compound & system & functional & remark & result \\
\hline
gaseous ZnEt2(OMe2)⁺ & doublet, cation of: (dimethyl ether)diethylzinc & ωB97X-D3(BJ) & - & shortest central atom–ligand distance d(Zn–C) 1.979 Å; largest Zn–C separation between centre and ligand 2.180 Å; Zn–O distance 1.998 Å; carbon–zinc–carbon angle 113 degrees; smallest C–Zn–O valence angle 109 degrees; widest angle at zinc between Zn–C and Zn–O bonds 138 degrees \\
gaseous [Zn(CF3)2]2 & - & PBE0-D3(BJ) & - & d_min(Zn-C), central atom to ligand 1.972 Å; r_max(Zn–C), central atom to ligand 1.989 Å; IAO charge on the central Zn 1.19 e; atoms-in-molecules (AIM) charge of the central Zn atom 0.99 e; d(M···M), M = central atom 4.079 Å \\
gaseous ZnEt2(PMe3)⁺ & doublet, cation of: diethyl(trimethylphosphine)zinc & ωB97X-D3(BJ) & - & shortest central atom–ligand distance d(Zn–C) 1.955 Å; largest Zn–C separation between centre and ligand 2.373 Å; Zn–P distance 2.351 Å; carbon–zinc–carbon angle 106 degrees; smallest C–Zn–P valence angle 98 degrees; widest angle at zinc between Zn–C and Zn–P bonds 156 degrees \\
gaseous ZnMe2(SMe2)⁺ & doublet, cation of: (dimethyl sulfide)dimethylzinc & ωB97X-D3(BJ) & - & shortest central atom–ligand distance d(Zn–C) 1.950 Å; largest Zn–C separation between centre and ligand 2.271 Å; Zn–S distance 2.328 Å; carbon–zinc–carbon angle 104 degrees; smallest C–Zn–S valence angle 103 degrees; widest angle at zinc between Zn–C and Zn–S bonds 153 degrees \\
gaseous ZnMe(dmp)⁺ & doublet, cation of: (3-dimethylaminopropyl)(methyl)zinc & ωB97X-D3(BJ) & - & shortest central atom–ligand distance d(Zn–C) 1.930 Å; largest Zn–C separation between centre and ligand 2.390 Å; Zn–N distance 2.013 Å; carbon–zinc–carbon angle 114 degrees; smallest C–Zn–N valence angle 85 degrees; widest angle at zinc between Zn–C and Zn–N bonds 161 degrees \\
gaseous ZnMe(CF3)⁺ & doublet, cation of: methyl(trifluoromethyl)zinc & ωB97X-D3(BJ) & - & shortest central atom–ligand distance d(Zn–C) 1.976 Å; largest Zn–C separation between centre and ligand 2.291 Å; carbon–zinc–carbon angle 179 degrees \\
gaseous ZnCpEt⁻ & doublet, rearranged, anion of: (cyclopentadienyl)(ethyl)zinc & ωB97X-D3(BJ) & the ion is at best metastable & shortest d(Zn–C) 2.030 Å \\